Simulation summary

## Zr₃GeN (space group No. 63)
r2SCAN results
resistivity at 300 K (a): 20 μΩ cm
resistivity at 300 K (b): 80 μΩ cm
resistivity at 300 K (c): 53 μΩ cm

## SnP₂Se₆ (space group No. 146)
r2SCAN and r2SCAN+rVV10 results
static permittivity: 12.0

## Sb2AsSe2 (space group C2/m), holes
r2SCAN with spin–orbit coupling results
remark: The undoped crystal's own electrons and holes change the coefficient by 10 μV/K or more up to 10¹⁹ per cm³ at 300 K, up to 10¹⁹ at 600 K and up to 10²⁰ at 900 K, and the second set's often at heavier doping and lower temperature too. Those values, of which some even have their sign reversed, hang on the gap, and on giving electrons and holes the same relaxation time. r2SCAN usually makes a gap too narrow. HSE06 gives these bands a gap of 0.29 eV
Seebeck coefficient at 300 K (doping 1e+18 per cm³): 32 μV/K
Seebeck coefficient at 300 K (doping 1e+19 per cm³): 198 μV/K
Seebeck coefficient at 300 K (doping 1e+20 per cm³): 72 μV/K
Seebeck coefficient at 300 K (doping 1e+21 per cm³): 23 μV/K

## BaGaSnH (space group No. 156)
r2SCAN results
electronic permittivity: 15.6
ionic permittivity: 4.69
refractive index: 3.95
birefringence: 1.060
reflectance below the gap: 0.355
electronic polarisability: 19.2 Å³ per formula unit

## CdZnTeSe (space group No. 9), n-type conduction
r2SCAN with spin–orbit coupling results
highest power factor over relaxation time (300 K): 1.3 ×10¹⁰ W/(m K² s)
highest power factor over relaxation time (600 K): 3.4 ×10¹⁰ W/(m K² s)
highest power factor over relaxation time (900 K): 6.2 ×10¹⁰ W/(m K² s)

## Ba3In2WO9 (space group Immm)
r2SCAN results
strongest infrared line: 596 cm-1
strongest infrared line's intensity: 1634 km/mol
total infrared intensity: 15369 km/mol
highest polar longitudinal frequency: 823 cm-1

## K3(B12H12)I (space group R-3m)
r2SCAN results
remark: has imaginary modes
highest polar longitudinal frequency: 2600 cm-1

## 33R-silicon carbide
r2SCAN results
largest Pockels coefficient: 0.31 pm/V
largest n3r: 5.22 pm/V
largest n3r over the permittivity along the field: 0.53 pm/V

## CrV2MoO6 (space group R3)
r2SCAN+U and HSE06 results
elastic constant (C11): 327 GPa
elastic constant (C12): 152 GPa
elastic constant (C13): 172 GPa
elastic constant (C33): 325 GPa
elastic constant (C44): 97.9 GPa
elastic constant (C14): -16.5 GPa

## SrZrSi₂O₇ (space group No. 5), at 600 kelvin
r2SCAN results
lattice thermal conductivity: 2.0 W/(m K)
isotopically pure lattice thermal conductivity: 2.0 W/(m K)
lattice thermal conductivity in 100 nm grains: 1.9 W/(m K)
lattice thermal diffusivity: 0.69 mm²/s
isochoric heat capacity: 2.83 MJ/(m³ K)
heat capacity weighted anharmonic linewidth percent of frequency: 4.3

## SrIrGa₆ (space group No. 123)
r2SCAN results
resistivity at 300 K (a): 19 μΩ cm
resistivity at 300 K (c): 37 μΩ cm

## CaCoOS (space group No. 186)
r2SCAN results
highest phonon frequency: 645 cm-1
mean phonon frequency: 260 cm-1
Debye temperature of the mean phonon frequency: 499 K
widest phonon gap: 90 cm-1
zero point energy: 48.4 meV/atom
isochoric specific heat at 298 K: 0.584 J/(g K)